Calculated properties

According to r²SCAN on r²SCAN+rVV10 geometries, an N atom (bonded to N and O) of intact adsorbed N2O on amorphous HfO<sub>2</sub> with 6.7 F atoms/nm² (adsorbed at a surface density of 0.84 × 10¹⁴ per cm²) (remark: one small patch, and a learned potential made the glass; the surface is metastable, as it has a lower form) has a ground-state QTAIM charge of N of -0.08 e.
According to DFT (r2SCAN), F interstitial at the tetragonal-MoSi<sub>2</sub>(110)/Ru(0001) CSL interface (one solute per 1.24 nm² of interface, lattice-matched at 7:19 surface cells with a 4.2° twist, mismatch strain of 1.6% and 1.3% taken up by Ru) (remark: not checked against measurements; an idealized interface, with no sites tried inside the Ru; the conductor would break within itself first) has a free-surface segregation energy from an interstitial site in bulk MoSi2 (negative if bound) (solute on the Ru fracture surface) of -5.57 eV.
According to PBEsol on r²SCAN+rVV10 geometries, an MFM capacitor at 0 V (ferroelectric: Pca21 HfO<sub>2</sub> (001), both electrodes: Si-terminated WSi<sub>2</sub> (001)) (8 cation planes thick, tetragonal WSi2 strained to fit the film, abrupt single-domain model, polarization counted from cubic fluorite) (remark: the same calculation in r2SCAN+rVV10 missed its lab check; includes any change in the interface's bonding) has a Φ<sub>n</sub>(P away from electrode) − Φ<sub>n</sub>(P toward electrode) of -0.92 eV.
According to r²SCAN-D4/SMD//B3LYP-D4, the aqueous cleavage of the In-O bond of In(OH)2(H2O)-OSi(OH)3 (a cluster model of a silicate of In) by HF with H3O⁺ (3 further explicit waters, etchant at 1 mol/L, its parts already together, a path on which the metal first binds the new group) (remark: this method missed its lab check; includes the metal's uptake of water; the metal may hold too few waters; forms with a further bridge, which can be much lower, were left out) has a Gibbs free energy of the reactant complex relative to the separated reactants at 25 °C of -100.6 kJ mol⁻¹, a first transition-state free energy referenced to the reactants at infinite separation (indium–fluorine bond formation, 25 °C) of -78.9 kJ mol⁻¹, a Gibbs free energy at 25 °C of intermediate Int1 (after the metal binds a new ligand other than water, before bond cleavage) referenced to the infinitely separated reactants of -107.9 kJ mol⁻¹, a ΔG‡ of TS2 (2 H transfers) measured from the separated reactants at 25 °C of -93.1 kJ mol⁻¹, a ΔG(separated reactants → Int2) at 25 °C, with the bond still intact and a new ligand other than water on the metal of -89.6 kJ mol⁻¹ and a Gibbs free energy change from the isolated reactants to transition state 3 (indium–oxygen bond scission) at 25 °C of -66.5 kJ mol⁻¹.
According to harmonic transition-state theory on rev-vdW-DF2, dissociation of adsorbed AlI<sub>3</sub> into AlI<sub>2</sub>* and I* on the Al/Ni-terminated (110) surface of NiAl at a Cp precoverage of 3.7 nm⁻² (surface cell area 1.64 nm²) (remark: this method missed its lab check on clean surfaces' barriers; the barrier may be too high, as the path starts above the reactants' lowest state; the saddle has no imaginary mode on a rigid slab; any barrier to entering the layer is left out; may be too fast, as any rise to the separated fragments isn't counted) has a common logarithm of the reaction probability per surface collision from the gas phase at 300 °C, layer blocking not included of -6.6.
At the DFT (r2SCAN) level, Pt segregated at the Σ5 (210)[001] symmetric tilt grain boundary in bcc Mo (areal solute density 1/0.89 nm⁻²) (remark: this method missed its lab check) shows an impurity segregation energy from substitutional solution in bulk molybdenum, energetically most favourable site (negative if bound) of -1.20 eV.
At the HSEsol level, a pair made of an Al-for-Si substitution and H at an interstitial site in zircon-type ZrSiO<sub>4</sub> (lowest-energy configuration for each charge state) (remark: the supercell may bias an open shell's anisotropy; not checked against measurements) shows a min eig(P<sub>ij</sub>), elastic dipole tensor, q = +1, E<sub>F</sub> − E<sub>VBM</sub> = 0 (positive for expansion) of 5.9 eV, a middle of the three eigenvalues of the elastic dipole P, charge state q = +1, Fermi level pinned at the VBM, P > 0 for expansion of 7.3 eV and a largest eigenvalue of the defect force-dipole tensor at charge +1, with the Fermi level at the valence band edge (positive when the defect expands the lattice) of 13.9 eV.
At the PBEsol on rescaled r²SCAN geometries level, an excess hydrogen atom in a-Ru<sub>70</sub>Ta<sub>30</sub> (in one cell, at the most stable site, with nearby atoms Ru 1.84, Ru 1.85, Ru 2.02, Ta 2.31, Ta 2.48 Å away, without zero-point energy) (remark: the same calculation in r2SCAN missed its lab check on diffusion barriers; a learned potential made the glass) shows an energy of solution per solute atom at the most favorable site with respect to gas-phase H<sub>2</sub> of -0.42 eV.
According to DFT (r2SCAN), an In atom (bonded to 5 O; 3.88 Å from the defect) at an O vacancy with one H 4.3 Å away (charge +1; as H on metal; the missing O was bonded to 3 Ga and 1 Zn; the metals nearest to the vacant site are Ga at 2.1 Å, Zn at 2.2 Å, Ga at 2.4 Å, Ga at 2.5 Å and Ga at 3.1 Å) in underdense amorphous InGaZnO<sub>4</sub> of density 5.53 g/cm³ (remark: not checked against measurements; a learned potential made the glass; the structure isn't a minimum in HSE06; without the cell's charged background, about 0.2 eV higher per unit of positive charge; with the core hole its sign may differ) has an initial-state ΔBE(In 1s) vs. the In mean in the defect-free film of -0.10 eV and an initial-state In 1s core-level shift (CLS) from the same atom's binding energy in the pristine structure of 0.29 eV.
According to r²SCAN + spin-orbit coupling, Pd3Be (Cmcm) (remark: not checked against measurements) has a combined area of the spin-up and spin-down Fermi surfaces of 25.3 Å⁻², an average carrier speed at the Fermi level of 6.89 ×10⁵ m/s and an electronic density of states at the Fermi energy, N(E<sub>F</sub>) of 0.309 states/(eV atom).
According to optB88-vdW//rev-vdW-DF2, the reaction CoCl2* + SiCl3* → CoCl* + SiCl4* on Co/Si-terminated CoSi2(110) (remark: the same calculation in rev-vdW-DF2 missed its lab check; the saddle is only one stage's, and another may be higher; a much lower path may exist; DFT didn't follow the whole path) has an activation energy relative to the separately adsorbed reactants of 2.07 eV.
At the RPBE-D3//r²SCAN+rVV10 level, SiH3(NMe2) adsorbed on Si(111), with one F on each top Si atom (non-dissociative adsorption, θ = 0.87 nm⁻²) (remark: not checked against measurements; an idealized termination) shows an adsorption energy, defined as E(adsorbate/surface) − E(surface) − E(free adsorbate) of -0.27 eV.
According to HSE06 ΔSCF on r²SCAN geometries, an O atom (neighbours Zn at 1.85 Å (which has 3 O), Ga at 1.87 Å (4 O), Ga at 1.91 Å (4 O); 1.99 Å from the defect) at an O vacancy (charge +2; the missing O was bonded to 1 Ga and 2 Zn; nearest metals Zn at 1.8 Å, Ga at 1.9 Å, Zn at 2.2 Å, Ga at 3.1 Å and Zn at 3.4 Å) in amorphous Ga-Zn oxide (Ga:Zn = 1:2) (remark: not checked against measurements; a learned potential made the glass; includes a lasting rearrangement of the glass; without the cell's charged background, about 0.2 eV higher per unit of positive charge) has an O 1s core-level shift (CLS) from the mean O binding energy in the pristine film of 0.63 eV.
At the PBEsol on r²SCAN geometries level, dissolved Sn in WC (P-6m2) (rich limits set by the pure elements or spontaneous vacancies, ignoring other compounds) (remark: the same calculation in r2SCAN missed its lab check) shows an equilibrium E<sub>a</sub> for W-vacancy-assisted diffusion from the ground-state site, W-rich of 10.10 eV and an equilibrium activation energy for diffusion by the W vacancy mechanism, relative to its most stable site (C-rich limit) of 9.61 eV.
According to LAK with a full core hole on r²SCAN geometries, an O atom (of a hydroxyl; neighbours Zn at 1.89 Å (which has 4 O), Zn at 1.89 Å (4 O); H at 0.992 Å; 0.99 Å from the defect) at interstitial H (charge +1; as a hydroxyl; nearest metals Zn at 2.3 Å, Ga at 2.4 Å, Zn at 2.5 Å, Ga at 2.7 Å and Ga at 3.2 Å) in amorphous oxide of Ga and Zn in the atomic ratio 2:1 (remark: such values missed their lab check; a learned potential made the glass; includes a lasting rearrangement of the glass) has a change in oxygen K-edge X-ray absorption onset energy from that of the same atom without the defect of 0.92 eV and an O K-edge absorption centroid shift relative to the same atom without the defect of 0.96 eV.
According to DFT (r2SCAN), P replacing Si at the coincidence heterointerface of the tetragonal polymorph of MoSi<sub>2</sub>, (110) face, and the N-terminated (111) face of TiN (A = 0.71 nm² per solute, coincidence lattice of 4:9 surface meshes, azimuthal rotation 0.1°, TiN strained by 0.9% and 0.6%) (remark: not checked against measurements; an idealized interface, with no sites tried inside the TiN) has a segregation energy at the most stable site, relative to a substitutional site in bulk MoSi<sub>2</sub> (negative = favorable segregation) of -0.57 eV.
At the r²SCAN+rVV10//rev-vdW-DF2 level, the dissociation of adsorbed CH<sub>3</sub>CH<sub>2</sub>I into adsorbed CH<sub>2</sub>CH<sub>2</sub>I and H on F-precovered Rh(111) (9.9 F atoms per nm²) (surface cell area 1.01 nm²) (remark: the same calculation in rev-vdW-DF2 missed its lab check on clean surfaces' barriers; the barrier may be too high, as the path starts above the reactants' lowest state; any barrier to entering the layer is left out; the slab's lower magnetic state isn't used) shows a transition-state energy referenced to the vapor-phase reactant of -0.89 eV.
According to r²SCAN with a full core hole, an O atom (neighbours Ga at 1.88 Å (which has 4 O), In at 2.13 Å (5 O), In at 2.17 Å (6 O); 2.78 Å from the defect) at an O vacancy (charge +2; the missing O was bonded to 2 In, 1 Ga and 1 Zn; nearest metals In at 2.0 Å, Zn at 2.0 Å, In at 2.4 Å, Ga at 2.6 Å and Ga at 3.6 Å) in amorphous mixed oxide of indium, gallium and zinc in the atomic proportions 2:3:1 (remark: such values missed their lab check; a learned potential made the glass) has a change in oxygen K-edge X-ray absorption onset energy from that of the same atom without the defect of -0.41 eV and an O K-edge absorption centroid shift relative to the same atom without the defect of -0.12 eV.
According to r²SCAN+rVV10 with HSE06 band edges, a Ru-for-Zn substitution in MgZnSe<sub>2</sub> (#115) (alloy with ordered site occupancies) has a zero-phonon line for hole capture in charge state -1 of 2.31 eV, a reorganization energy for hole capture by the q = -1 defect of 0.21 eV and a PL FWHM (300 K, hole capture, initial charge -1) of 0.24 eV.
At the DFT (r2SCAN) level, interstitial O near the a-HfO<sub>2</sub>/a-In<sub>3</sub>GaZn<sub>2</sub>O<sub>8</sub> interface (5.4 Å from interface 2 in a-In<sub>3</sub>GaZn<sub>2</sub>O<sub>8</sub>, bonded to 2 O for q = +2 and to 2 In + 1 Zn for q = -2, E<sub>F</sub> at the VBM of a-In<sub>3</sub>GaZn<sub>2</sub>O<sub>8</sub>, relative to O<sub>2</sub> molecules) (remark: one site in one model; includes a wider rearrangement of the stack; the defect moves or rebonds away from this site; not converged with the cell's size; its depth differs with its charge; not checked against measurements) shows a formation energy of the defect with charge q = -1 of 1.33 eV and a formation energy of the defect with charge q = -2 of 1.73 eV.
According to r²SCAN+rVV10, polar Pca2₁ Hf<sub>0.5</sub>Zr<sub>0.5</sub>O<sub>2</sub> containing Be on 3.12% of cation sites together with compensating O-site vacancies on 1.56% of O sites (ε<sub>xx</sub> = ε<sub>yy</sub> = -2% referred to the polar phase's (111) plane, this phase's own lowest-energy orientation, one SQS realization, Zr<sub>16</sub>Hf<sub>15</sub>BeO<sub>63</sub>) has an effective coordination number of O of 3.3 and a mean bond length around O of 2.103 Å.
According to HSE06-D3(BJ) on r²SCAN+rVV10 geometries, one NO molecule on a freestanding single h-BN layer with a 10-atom fused double-ring pore whose 8 rim atoms are each mono-H-terminated (at the top of the barrier to passing through, sides of the relaxed defect inequivalent, one called upper) has a net spin magnetic moment μ<sub>s</sub> of 1 μ_B and a calculated Γ-point band gap (94-atom sheet supercell) of 2.81 eV.
According to r²SCAN on HSE06 geometries, Tc on Ga's site in wurtzite GaN (P63mc) (charge +1, spin 1/2, about Cs symmetry, nucleus: N with 1 Tc at 1.92 Å and 3 Ga at 1.98 to 2.01 Å, 1.92 Å from the atom with the most spin) (remark: in a test radical the isotropic part was over 25% off the all-electron value) has an a<sub>iso</sub>(¹⁴N) of 1.13 MHz and a dipolar hyperfine coupling T of ¹⁴N (A∥ = A<sub>iso</sub> + 2T) of 2.43 MHz.
At the r²SCAN ΔSCF on r²SCAN+rVV10 geometries level, a Si atom (bonded to O and 3 C) of intact adsorbed SiMe3(OH) on NiSi(010) (clean surface, Pnma indexing, b = shortest axis) (adsorbed at a surface density of 0.89 × 10¹⁴ per cm²) (remark: not checked against measurements; the thin slab distorts; the surface is metastable, as it has a lower form; the hole is probably overscreened in this small cell) shows a core-level Si 2p3/2 binding-energy shift (relative to Si bonded to O and 3 C in gaseous SiMe3(OH), after adding the adsorbate-free surface's work function) of 0.27 eV and a final-state (screening) part of the Si 2p3/2 shift (relative to Si bonded to O and 3 C in gaseous SiMe3(OH), after adding the adsorbate-free surface's work function) of -1.73 eV.
At the hybrid DFT (HSE06) level, N on O's site near the interface of amorphous Al2O3 on amorphous InGaZn4O7 (1.0 Å into the amorphous InGaZn4O7 from interface 1, at a site bonded to 1 Al + 2 Ga + 1 Zn) (remark: one site in one model; includes a wider rearrangement of the stack; this method missed its lab check) shows a trap energy E<sub>T</sub> − E<sub>V</sub> for the +2/-1 transition, with respect to the a-InGaZn<sub>4</sub>O<sub>7</sub> valence band of 1.34 eV, a conduction band minimum of amorphous InGaZn<sub>4</sub>O<sub>7</sub> minus the (+2/-1) charge transition level of 1.13 eV, a trap energy E<sub>T</sub> − E<sub>V</sub> for the +2/-1 transition, with respect to the a-Al<sub>2</sub>O<sub>3</sub> valence band of 1.16 eV and a conduction band minimum of amorphous Al<sub>2</sub>O<sub>3</sub> minus the (+2/-1) charge transition level of 4.27 eV.
According to G0W0@ωB97X-D3(BJ)//ωB97X-D3(BJ), gaseous SnCl2(OEt) (name: dichloro(ethoxo)tin) (remark: not checked against measurements) has a vertical ionization energy from occupied level 13 (counted from the HOMO, degenerate levels as one) of 13.9 eV, a vertical ionization energy from occupied level 14 (counted from the HOMO, degenerate levels as one) of 14.6 eV, a vertical ionization energy from occupied level 15 (counted from the HOMO, degenerate levels as one) of 15.5 eV, a vertical ionization energy from occupied level 16 (counted from the HOMO, degenerate levels as one) of 15.7 eV, a vertical ionization energy from occupied level 17 (counted from the HOMO, degenerate levels as one) of 16.2 eV and a vertical ionization energy from occupied level 18 (counted from the HOMO, degenerate levels as one) of 17.0 eV.
At the rev-vdW-DF2 with HSE06 band edges level, a K-for-Zr substitution in HfZrO<sub>4</sub> (#2) (atomically ordered alloy, each species in equilibrium with its pure elemental phase) (remark: not checked against measurements) shows a ΔH<sub>f</sub> (E<sub>F</sub> = E<sub>VBM</sub> + E<sub>g</sub>/2) of 8.52 eV and a lowest-formation-energy charge state at midgap of -3 e.
According to PBEsol on HSE06 geometries, a pair made of a Be-for-Al substitution and H at an interstitial site in w-AlN (charge -1, spin 1/2, about Cs symmetry, nucleus: Al with 4 N at 1.90 to 1.92 Å and 1 H at 1.94 Å, 1.94 Å from the atom with the most spin, mean of 2 alike) (remark: this charge is never the stable one; the isotropic part lacks core polarization) has an isotropic component of the aluminum-27 hyperfine interaction of -3.50 MHz and a b(²⁷Al) = (A<sub>∥</sub> − A<sub>iso</sub>)/2 of 2.02 MHz.
At the DFT (r2SCAN) level, Ag (#225) ([211] tensile deformation with full transverse and shear relaxation) (remark: past the first instability in r2SCAN) shows a transverse strain ε_[01-1] under an applied tensile strain of 10% of -2.7 %, a transverse strain ε_[01-1] under an applied tensile strain of 12.5% of -2.9 %, a transverse strain ε_[01-1] under an applied tensile strain of 15% of -3.2 %, a transverse strain ε_[01-1] under an applied tensile strain of 17.5% of -3.4 % and a transverse strain ε_[01-1] under an applied tensile strain of 20% of -3.5 %.
At the optB88-vdW//rev-vdW-DF2 level, the surface reaction SiH<sub>2</sub>I<sub>2</sub>(ads) → SiHI<sub>2</sub>(ads) + H(ads) on Co/Si-terminated CoSi(100) with 13.7 Si adatoms per nm² (surface cell area 1.17 nm²) (remark: the same calculation in rev-vdW-DF2 missed its lab check on clean surfaces' barriers; it binds differently on the clean surface; the clean surface's value is doubtful) shows a difference in gas-referenced transition-state energy between the covered and clean surfaces (covered − clean) of 1.52 eV.
At the rev-vdW-DF2 level, the band of the Si-N stretch of NH2 bonded to Si (mixed with the motion of the slab's own bonds; one mode per cell) at the reacting site after the step N-HfCl2(NH2)* + NH3 → N-HfCl(NH2)2* + HCl (earlier: HfCl4 binds at N-H and loses Cl as HCl, then NH3 replaces the grafted group's Cl with NH2, releasing HCl) on β-Si<sub>3</sub>N<sub>4</sub>(0001) with 6.0 NH<sub>2</sub>/nm² and 6.0 NH/nm² (cell area 1.5 nm²) (remark: not checked against measurements; the product may have lower forms; less sure, as it couples to atoms that were held) shows an I<sub>IR</sub> per cell (E ⊥ surface) of 23 km/mol.
At the r²SCAN with semicore states level, an O atom (bonded to 4 In at 2.10 to 2.45 Å) in amorphous In-Ga-Zn oxide (In:Ga:Zn = 10:1:1) (defect-free, quenched sample 6) (remark: such values missed their lab check; a learned potential made the glass) shows an oxygen-17 quadrupolar coupling C_Q of 2.47 MHz.